amorphous SiO₂ with a surface OH density of 4.1 nm⁻², band of the symmetric Si-C stretch of CH3 bonded to Si (mixed with the motion of the slab's own bonds; one mode per cell) at the reacting site before the step O-H* + O-SiMe2(NMe2)* → (O)2SiMe2* + HNMe2 (earlier: SiMe2(NMe2)2 binds at O-H and loses NMe2 as HNMe2), simulation cell of 1.5 nm² by rev-vdW-DF2 (remark: not checked against measurements; one small patch, and a learned potential made the glass; less sure, as it couples to atoms that were held) → IR intensity per cell with the field normal to the surface 5.2 km/mol
otherwise H-terminated Si(110), band of the bend of SiH bonded to three Si (6 modes per cell) at the reacting site before the step SiHCl3(g) → SiHCl2* + Cl* (at two bonded surface atoms (bare Si and bare Si)), simulation cell of 1.3 nm² by rev-vdW-DF2 (remark: not checked against measurements) → IR intensity per cell with the field normal to the surface 3.2 km/mol
hydroxylated α-Al2O3(0001), with 15.3 bridging OH per nm², band of the antisymmetric Al-O stretch of OH bonded to two Al (mixed with the skeletal bend at Al bonded to six O; bend of OH bonded to two Al; one mode per cell) at the reacting site after the step O-H* + O-HfCl3* → (O)2HfCl2* + HCl (earlier: HfCl4 binds at O-H and loses Cl as HCl), 1.4 nm² cell by DFT (PBEsol) (remark: not checked against measurements; the product may have lower forms; less sure, as it couples to atoms that were held; rough, from few k-points) → IR intensity per cell summed over both in-plane directions 670 km/mol
Co(0001) (clean), band of the skeletal bend at S bonded to C and three Co (mixed with the Co-S stretch of S bonded to C and three Co; skeletal bend at Co bonded to 9 Co and S; one mode per cell) at the reacting site after the step EtSH → SEt* + H* (EtSH dissociates at a bond to H), simulation cell of 0.8 nm² by r²SCAN+rVV10 (remark: not checked against measurements; the product may have lower forms) → IR intensity per cell with the field normal to the surface 0.0 km/mol